Simulation summary

[HISS] a Si dangling bond (backed by two Si and one O) near the interface of HfSiO4 on Si(001), 0.7 Å into the Si from interface 1, the upper (001) face of Si against HfSiO4, total charge 0, reaction: Si• + H2O → Si-OH + H (remark: one path at one site in one model; the released atom ends up bonded, not free; not checked against measurements): energy of the final state relative to the neutral dangling bond alone and H2O in the gas = -0.63 eV
[rev-vdW-DF2] HI on the Si-terminated tetragonal WSi2(112) surface at an initial O coverage of 14.5 atoms/nm², in-plane cell area 1.24 nm² (remark: this method missed its lab check on clean surfaces; the surface itself rearranges; the layer has a lower arrangement that the search missed; may include a further rebuilding of the surface): adsorption energy (negative if bound) = -0.38 eV
[DD-RSH-CAM] MgZnSe2 in P-4m2, Nb substitutional on Mg, atomically ordered alloy (remark: less sure for a partly filled d or f shell): transition level above valence band (+3/+2) = 0.35 eV, transition level below conduction band (+3/+2) = 3.40 eV, transition level above valence band (+2/+1) = 1.00 eV, transition level below conduction band (+2/+1) = 2.75 eV, transition level above valence band (+1/0) = 2.94 eV, transition level below conduction band (+1/0) = 0.82 eV
[rev-vdW-DF2] Si2H6 adsorbed on Si-terminated MnP-type RhSi(011) (axes b < a < c) precovered with 10.1 F per nm², in-plane cell area 1.58 nm² (remark: the surface itself rearranges; an adsorbed state may be short-lived; the layer has a lower arrangement that the search missed; may include a further rebuilding of the surface): shortest bond from adsorbate Si to surface Rh = 2.51 Å, shortest bond from adsorbate H to surface Rh = 1.64 Å, longest Si-H bond length within the adsorbate = 1.74 Å, Si-Si bond length within the adsorbate = 2.37 Å
[HSE06 on r²SCAN+rVV10 geometries] V- and N-doped o-ZrO2 (Pca2₁), V on 6.25% of cation sites and N on 3.12% of anion sites, stress-free, Zr30V2O62N2 SQS supercell, one configuration (remark: not checked against measurements): calculated band gap (counting any defect levels) = 3.74 eV
[GGA-PBEsol] hydroxylated monoclinic HfO2(-111), with 2.3 terminal OH and 2.3 bridging OH per nm², band of the O-H stretch of hydrogen-bonded OH bonded to two Hf (the lower in wavenumber of 2 such; one mode per cell) at the reacting site after the step O-H* + SiCl4 → O-SiCl3* + HCl, 1.3 nm² cell (remark: not checked against measurements; the product may have lower forms; rough, from few k-points): infrared intensity (per cell, summed over both in-plane directions) = 2400 km/mol
[RPBE//rev-vdW-DF2] reaction MoH2Cp2(g) + 9 O2(g) → Mo(s) + 8 CO2(g) + 2 CO(g) + 6 H2(g) (remark: this method missed its lab check, putting depositions too far uphill): electronic reaction energy = -34.02 eV, reaction free energy with each gas at 1 bar (200 °C) = -38.30 eV, reaction free energy with each gas at 1 bar (300 °C) = -39.03 eV, reaction free energy with each gas at 1 bar (400 °C) = -39.79 eV
[r²SCAN molecular dynamics] initially bare W(110), then modified (added F: 7.1 per nm²), recoil ejection of W from the surface, kick along the outward normal to the W atom, which has 10 W-W and 2 W-F bonds to the surface and lies 1.55 Å below the highest atom, 0.85 nm² cell at 0 K (remark: not checked against measurements; the free atom's calculated spin isn't the real one's): outward kinetic energy left to the WF once it has escaped (estimated after a recoil of 11.98 eV) = 0.25 eV, outward kinetic energy left to the WF once it has escaped (estimated after a recoil of 12.64 eV) = 0.10 eV, outward kinetic energy left to the W once it has escaped (estimated after a recoil of 13.88 eV) = 2.02 eV
[r2SCAN meta-GGA] amorphous oxide with a metal composition of In:Ga:Zn = 1:2:1, Zn atom (bonded to 4 O at 1.91 to 2.18 Å), pristine, quenched model 8 (remark: such values missed their lab check; a learned potential made the glass): quadrupole coupling C_Q of ⁶⁷Zn = 32.3 MHz, field-gradient asymmetry η = 0.17
[r²SCAN ΔSCF on r²SCAN+rVV10 geometries] bare Pd(111) slab, surface Pd atom (bonded to 9 Pd, and to Si of the adsorbate; level with the adsorbate-free surface's top heavy atom; one of 5 alike) beside reacted Si2Cl6 (split into Cl3Si (on Pd), 2 × Cl (on Pd) and ClSi (on Pd)), adsorption density 0.95 nm⁻² (remark: its lab check passed, but had no case like this; other products may be lower): core-level Pd 3d5/2 binding energy (from the Fermi level, calibrated to one measured line) = 335.41 eV, core-level Pd 3d5/2 binding-energy shift (relative to the substrate's own line) = 0.33 eV, initial-state part of the Pd 3d5/2 shift (relative to the substrate's own line) = -0.11 eV, final-state (screening) part of the Pd 3d5/2 shift (relative to the substrate's own line) = 0.44 eV
[r²SCAN-D4/SMD//B3LYP-D4 with 12 explicit outer waters] the aqueous equilibrium [VOF(H2O)4]⁺ ⇌ [VOF(OH)(H2O)3] + H⁺ (remark: the same calculation in ωB97M-V/SMD missed its lab check; the method's mean absolute error on like measurements is 2.6 log units; a structure keeps a stray imaginary mode): pKa at 25 °C = 4.2
[GGA-PBEsol] Nb, substitutional Ir dopant (remark: this method missed its lab check): relaxation volume = -5.1 Å³